Simulation summary

HSE06 run on monoclinic HfO₂ [P2₁/c], vacant oxygen site next to a tin substitutional on hafnium, O site, CN = 3 (Hf), d_avg = 2.08 Å, M = 0 μB (q = +2), 1 μB (q = +1), metastable at q = +2 (remark: one charge is never the lowest (negative U); the host also self-traps holes; such energies were too low in their lab check) finished: vertical emission energy if radiative (hole capture at charge +1) = 1.71 eV, vertical photoionization energy (hole release from charge +2) = 4.64 eV